First-principles data

[PBEsol on r²SCAN+rVV10 geometries] short-circuited Mo(110)/Hf0.5Zr0.5O2(001)/Mo(110) capacitor with a polar Pca2_1 film, 8 cation planes thick, ordered alloy, bcc Mo strained to fit the film, abrupt single-domain model, polarization counted from cubic fluorite, with Nb in place of the metal of the electrode's first plane at its top interface, at the top electrode (remark: the same calculation in r2SCAN+rVV10 missed its lab check; includes any change in the interface's bonding): change in electron barrier height on polarisation reversal (pointing away from the electrode minus towards it) = -0.15 eV
[PBEsol on r²SCAN+rVV10 geometries] a shorted capacitor of polar (Pca21) Hf0.5Zr0.5O2 (001) between W(110) electrodes, 8 cation planes thick, ordered alloy, at -1% biaxial strain, bcc W strained to fit the film, abrupt single-domain model, polarization counted from cubic fluorite (remark: the same calculation in r2SCAN+rVV10 missed its lab check; includes any change in the interface's bonding): change in electron barrier height on polarisation reversal (pointing away from the electrode minus towards it) = -0.37 eV
[r²SCAN+rVV10] a shorted capacitor of polar (Pca21) Hf0.5Zr0.5O2 (001) between N-ended TiN(111) electrodes, 8 cation planes thick, ordered alloy, rock-salt TiN strained to fit the film, abrupt single-domain model, polarization counted from cubic fluorite, with 1/2 H added for each outermost cation at its top interface, at the top electrode (remark: this method missed its lab check; an electrode reconstructed; includes any change in the interface's bonding): change in electron barrier height on polarisation reversal (pointing away from the electrode minus towards it) = -1.90 eV, effective electrode screening length (λ_eff) = -0.111 Å
[RPBE on r²SCAN+rVV10 geometries] wurtzite Al0.67Sc0.33N(0001) capacitor with short-circuited Mo(110) electrodes, 8 cation planes thick, ordered alloy with zigzag chains of the rarer cation, bcc Mo strained to fit the film, single domain, with Ga in place of all the outermost cations at its top interface, at the bottom electrode (remark: the same calculation in r2SCAN+rVV10 missed its lab check; an interface reacted; includes any change in the interface's bonding): change in electron barrier height on polarisation reversal (pointing away from the electrode minus towards it) = -0.53 eV
[PBEsol with a finer k-mesh on r²SCAN+rVV10 geometries] wurtzite ZnO(0001) thin film sandwiched between CoAl(110) electrodes under short-circuit conditions, 8 cation planes thick, CsCl-type CoAl strained to fit the film, single domain (remark: the same calculation in r2SCAN+rVV10 missed its lab check; an interface reacted; carriers spilled into the film in r2SCAN+rVV10, so barriers and fields reflect a pinned band edge, not the interface; includes any change in the interface's bonding): change in electron barrier height on polarisation reversal (pointing away from the electrode minus towards it) = -0.96 eV
[TASK on r²SCAN+rVV10 geometries] polar o-phase (Pca21) Hf0.5Zr0.5O2 (111) layer between two grounded Pt (111) contacts, 6 cation planes thick, ordered alloy, fcc Pt strained to fit the film, abrupt single-domain model, polarization counted from cubic fluorite, with 1/2 O removed for each outermost cation at its top interface, at the bottom electrode (remark: the same calculation in r2SCAN+rVV10 missed its lab check; an electrode reconstructed; includes any change in the interface's bonding): change in electron barrier height on polarisation reversal (pointing away from the electrode minus towards it) = 0.08 eV
[LDA on r²SCAN+rVV10 geometries] short-circuited TiN(111)/Al0.67Sc0.33N(0001)/TiN(111) capacitor with a wurtzite film and Ti-terminated electrodes, 8 cation planes thick, ordered alloy with zigzag chains of the rarer cation, rock-salt TiN strained to fit the film, single domain, with 1/3 O added for each outermost cation at its top interface, at the bottom electrode (remark: the same calculation in r2SCAN+rVV10 missed its lab check; the electrode is strained by up to 5.6%; an interface reacted; sensitive to spin; carriers spilled into the film in r2SCAN+rVV10, so barriers and fields reflect a pinned band edge, not the interface; includes any change in the interface's bonding): change in electron barrier height on polarisation reversal (pointing away from the electrode minus towards it) = -1.04 eV
[spin-polarized r²SCAN+rVV10 on geometries relaxed without spin] a shorted capacitor of polar (Pca21) ZrO2 (001) between CoAl(110) electrodes, 8 cation planes thick, CsCl-type CoAl strained to fit the film, abrupt single-domain model, polarization counted from cubic fluorite (remark: the same calculation in r2SCAN+rVV10 missed its lab check; the electrode is strained by up to 6.5%; sensitive to spin; includes any change in the interface's bonding): change in electron barrier height on polarisation reversal (pointing away from the electrode minus towards it) = -1.22 eV
[LDA on r²SCAN+rVV10 geometries] a shorted capacitor of polar (Pca21) Hf0.5Zr0.5O2 (001) between Ni(001) electrodes, 8 cation planes thick, ordered alloy, fcc Ni strained to fit the film, abrupt single-domain model, polarization counted from cubic fluorite (remark: the same calculation in r2SCAN+rVV10 missed its lab check; includes any change in the interface's bonding): change in electron barrier height on polarisation reversal (pointing away from the electrode minus towards it) = -0.43 eV
[PBEsol on r²SCAN+rVV10 geometries] short-circuited Ru(0001)/Hf0.5Zr0.5O2(111)/Ru(0001) capacitor with a polar Pca2_1 film, 6 cation planes thick, ordered alloy, hcp Ru strained to fit the film, abrupt single-domain model, polarization counted from cubic fluorite, with Pt in place of the metal of the electrode's first plane at its top interface, at the bottom electrode (remark: the same calculation in r2SCAN+rVV10 missed its lab check; includes any change in the interface's bonding): change in electron barrier height on polarisation reversal (pointing away from the electrode minus towards it) = -0.21 eV
[PBEsol with a finer k-mesh on r²SCAN+rVV10 geometries] short-circuited Ir(111)/ZrO2(001)/Ir(111) capacitor with a polar Pca2_1 film, 8 cation layers thick, fcc Ir strained to match the film, abrupt interfaces, single domain, polarization referenced to cubic fluorite (remark: the same calculation in r2SCAN+rVV10 missed its lab check; the electrode is strained by up to 6.2%; includes any change in the interface's bonding): change in electron barrier height on polarisation reversal (pointing away from the electrode minus towards it) = 0.00 eV
[PBEsol on r²SCAN+rVV10 geometries] a shorted capacitor of polar (Pca21) Hf0.5Zr0.5O2 (001) between HfN(001) electrodes, 8 cation planes thick, ordered alloy, rock-salt HfN strained to fit the film, abrupt single-domain model, polarization counted from cubic fluorite (remark: the same calculation in r2SCAN+rVV10 missed its lab check; includes any change in the interface's bonding): change in electron barrier height on polarisation reversal (pointing away from the electrode minus towards it) = 0.93 eV
[TASK on r²SCAN+rVV10 geometries] a shorted capacitor of wurtzite Al0.67Sc0.33N (0001) between Nb(111) electrodes, 8 cation planes thick, ordered alloy with zigzag chains of the rarer cation, bcc Nb strained to fit the film, abrupt single-domain model (remark: the same calculation in r2SCAN+rVV10 missed its lab check; the electrode is strained by up to 5.3%; includes any change in the interface's bonding): change in electron barrier height on polarisation reversal (pointing away from the electrode minus towards it) = 0.22 eV
[spin-polarized r²SCAN+rVV10 on geometries relaxed without spin] short-circuited TiN(111)/ZrO2(001)/TiN(111) capacitor with a polar Pca2_1 film and Ti-terminated electrodes, 8 cation planes thick, rock-salt TiN strained to fit the film, abrupt single-domain model, polarization counted from cubic fluorite, with 1 O added for each outermost cation at its top interface, at the top electrode (remark: the same calculation in r2SCAN+rVV10 missed its lab check; includes any change in the interface's bonding): change in electron barrier height on polarisation reversal (pointing away from the electrode minus towards it) = 0.14 eV